Calculated properties

According to transition-state theory on optB88-vdW//r²SCAN+rVV10, the reaction Ru(tmm)(CO)3 → Ru(tmm)(CO)2* + CO (Ru(tmm)(CO)3 = tricarbonyl(trimethylenemethane)ruthenium) at a full inhibitor layer of acetic acid (bound by AcOH + OH* → C2H3O2* + H2O; 4.1 per nm²), less one molecule per cell, on amorphous MoO3 with 4.1 OH per nm² (a model of molybdenum's native oxide) (1.46 nm² cell, gas at 10 Pa) (remark: not checked against measurements; a structure isn't fully relaxed; from a constrained structure, not a true saddle; one patch of a glass that a learned potential made; the reference layer relaxed to a lower form; the separated products may be too high; with estimated vibrations) has a log10 of the site-normalised net rate (s⁻¹) at 250 °C, parallel reactions not considered of -9.7 and a log10 of the site-normalised net rate (s⁻¹) at 350 °C, parallel reactions not considered of -8.1.
According to transition-state theory on HSE06-D3(BJ)//r²SCAN+rVV10, tetrakis(dimethylamido)hafnium adsorbed on a full inhibitor layer of (dimethylamino)trimethylsilane (bound by SiMe3(NMe2) + H* → SiC3H9* + C2H7N; 3.1 per nm²) on (-111) facet of monoclinic HfO2 bearing 2.3 terminal and 2.3 bridging hydroxyl (OH) groups per square nanometer (1.31 nm² supercell, gas pressure 10 Pa) (remark: not checked against measurements; with estimated vibrations) has a base-10 logarithm of the equilibrium fractional coverage of the intact adsorbate at 250 °C, without reactions of -8.9.
According to HSE06-D3(BJ)//r²SCAN+rVV10, the reaction Cl* + Hf(MeCp)2Me(OMe) → OMe* + Hf(MeCp)2MeCl (Hf(MeCp)2Me(OMe) = methoxo(methyl)bis(methylcyclopentadienyl)hafnium) on Cl-terminated α-cristobalite SiO2(101) (4.9 Cl/nm²) (supercell area of 1.63 nm²) (remark: r2SCAN+rVV10 missed its lab check on barriers; a higher saddle may lie on the way; an unconfirmed saddle) has an activation barrier from the adsorbed state of 0.91 eV and an apparent activation energy relative to the separated reactants of 0.17 eV.
According to ωB97M-V//r²SCAN+rVV10, the reaction MoOCl4 → MoOCl3* + Cl* on a-InGaZnO4 with an OH site density of 6.9 sites/nm² (supercell area of 1.16 nm²) (remark: not checked against measurements; one patch of a glass that a learned potential made; other bonds change too; the slab has a lower form) has an energy of the adsorbed products relative to the separated reactants of -2.35 eV.
According to r²SCAN+rVV10, trimethylgallium adsorbed on a full inhibitor layer of butanethiol (bound by BuSH → C4H9S* + ½ H2; 5.6 per nm²) on bare TiN(100) surface (supercell area of 1.78 nm²) (remark: not checked against measurements; its electronic state is in doubt; the reference layer relaxed to a lower form) has a molecular adsorption energy, E(surface + molecule) − E(surface) − E(molecule) of -0.38 eV.
At the transition-state theory on rev-vdW-DF2//r²SCAN+rVV10 level, MoO2Cl2 adsorbed on a full inhibitor layer of (dimethylamino)trimethylsilane (bound by SiMe3(NMe2) → SiC5H14N* + ½ H2; 1.9 per nm²) on clean Cu(110) (1.08 nm² supercell, gas pressure 10 Pa) (remark: not checked against measurements; with estimated vibrations) shows a base-10 logarithm of the equilibrium fractional coverage of the intact adsorbate at 400 °C, without reactions of -4.0.
At the optB88-vdW//r²SCAN+rVV10 level, the reaction HfCpCl3 → C5H4Cl3Hf* + H* (by C-H scission, with the H going to the surface's N; HfCpCl3 = trichloro(cyclopentadienyl)hafnium) on distorted cubic TaN(100), bare (supercell area of 1.54 nm²) (remark: r2SCAN+rVV10 missed its lab check on barriers; a structure isn't fully relaxed; its electronic state is in doubt; the ideal slab's distortion is peculiar to this cell) shows an activation barrier from the adsorbed state of 1.40 eV and an apparent activation energy relative to the separated reactants of -1.91 eV.
At the transition-state theory on rev-vdW-DF2//r²SCAN+rVV10 level, the reaction HfCl4 → HfCl3* + Cl* at a full inhibitor layer of butylsilane (bound by SiH3(nBu) → SiC4H10* + H2; 6.3 per nm²) on clean Ru(0001) (1.57 nm² supercell, gas pressure 10 Pa) (remark: not checked against measurements; from a constrained structure, not a true saddle; the inhibitors move aside, over an unknown barrier; the reference layer relaxed to a lower form; with estimated vibrations) shows an Arrhenius activation energy of the reaction from the adsorbed state at 250 °C of 4.87 eV, a log10 of the surface reaction rate constant relative to the adsorbed state, k in s⁻¹, T = 250 °C of -34.9 and a log10 of the reaction probability at 250 °C of -49.6.
According to transition-state theory on r²SCAN+rVV10, the reaction Mo(PhEt)2 → C16H19Mo* + H* (by C-H scission; Mo(PhEt)2 = bis(ethylbenzene)molybdenum) at a full inhibitor layer of butanethiol (bound by BuSH → C4H9S* + ½ H2; 6.1 per nm²) on clean W(110) (1.48 nm² supercell, gas pressure 10 Pa) (remark: not checked against measurements; a structure isn't fully relaxed; from a constrained structure, not a true saddle; the final products' energy is unknown; the inhibitors move aside, over an unknown barrier; with estimated vibrations) has a log10 of the site-normalised net rate (s⁻¹) at 150 °C, parallel reactions not considered of -66.4, a log10 of the site-normalised net rate (s⁻¹) at 250 °C, parallel reactions not considered of -54.3 and a log10 of the site-normalised net rate (s⁻¹) at 350 °C, parallel reactions not considered of -46.0.
At the transition-state theory on rev-vdW-DF2//r²SCAN+rVV10 level, the reaction MoCl5 → MoCl4* + Cl* at a full inhibitor layer of butanethiol (bound by BuSH → C4H9S* + ½ H2; 5.0 per nm²) on 0.50 ML O/Mo(110) in the (2×1) phase (3-fold hollow sites) (1.82 nm² supercell, gas pressure 10 Pa) (remark: not checked against measurements; each molecule is taken to wait as the bound ion; from a constrained structure, not a true saddle; the adsorbed precursor is ionized, so this holds only at about one per cell; with estimated vibrations) shows a log10 of the surface reaction rate constant relative to the adsorbed state, k in s⁻¹, T = 400 °C of -8.1.
At the RPBE//r²SCAN+rVV10 level, H2 adsorbed on disordered RuO2 layer on Ru(0001), with 3.8 OH per nm² (a model of ruthenium's native oxide), carrying the product of O-H* + MoOF4 → O-MoOF3* + HF (supercell area of 1.57 nm²) (remark: not checked against measurements; its electronic state is in doubt; one patch of a glass that a learned potential made) shows a molecular adsorption energy, E(surface + molecule) − E(surface) − E(molecule) of 0.12 eV.
According to optB88-vdW//r²SCAN+rVV10, bis(cyclopentadienyl)ruthenium adsorbed on amorphous Al2O3 with a surface F density of 7.2 nm⁻² (supercell area of 1.11 nm²) (remark: not checked against measurements; one patch of a glass that a learned potential made; the slab has a lower form) has a molecular adsorption energy, E(surface + molecule) − E(surface) − E(molecule) of -1.08 eV.
At the r²SCAN+rVV10 level, tetrakis(dimethylamido)hafnium adsorbed on a full inhibitor layer of aniline (bound by aniline → C6H6N* + ½ H2; 3.4 per nm²), less one molecule per cell, on clean WC(0001) (W-terminated) (supercell area of 0.88 nm²) (remark: not checked against measurements; crowded by its periodic images; the layer has a lower form) shows a molecular adsorption energy, E(surface + molecule) − E(surface) − E(molecule) of -1.21 eV.
At the optB88-vdW//r²SCAN+rVV10 level, the reaction O-H* + Zr(NMe2)4 → O-Zr(NMe2)3* + HNMe2 (Zr(NMe2)4 = tetrakis(dimethylamido)zirconium) at a full inhibitor layer of butanethiol (bound by BuSH + OH* → C4H9S* + H2O; 3.0 per nm²) on hydroxylated monoclinic ZrO2(-111), with 4.5 bridging OH per nm² (1.33 nm² cell) (remark: not checked against measurements; an unconfirmed saddle; other bonds change too; the true top may be higher) shows an apparent activation energy relative to the separated reactants of -1.16 eV and a ΔETS = ETS(with inhibitor) − ETS(without inhibitor), best site on each surface of 1.18 eV.